First-principles data

r2SCAN+rVV10 run on Al-doped rutile TiO2 with 2 Al replacing Ti and 1 O vacancy per 16 formula units, lowest arrangement found, (110) film at -1% biaxial strain, space group Fmm2, the ideal rutile cell's axes a ≤ b (remark: not checked against measurements; the rutile cell can't hold a distortion that may lower it; functionals disagree on how polar it is; for one orientation of the dopants; the cell is polar, so this may be a frozen ferroelectric's response; undoped rutile TiO2 comes out much too soft; includes local shifts around the defects) finished: ionic polarization P_ion (nominal charges) = 4.9 μC/cm²
harmonic transition-state theory on RPBE//rev-vdW-DF2 run on N2H4(ads) → NH2NH(ads) + H(ads) on Ru(0001) at a NH precoverage of 9.8 nm⁻², 1.02 nm² cell (remark: the layer rearranges into a higher form than its reference, and a lower one may exist; the reactant is unbound in this method, so this means little) finished: log10 k_fwd (s⁻¹) at 200 °C = 3.5, log10 k_fwd (s⁻¹) at 300 °C = 5.2, log10 k_fwd (s⁻¹) at 400 °C = 6.4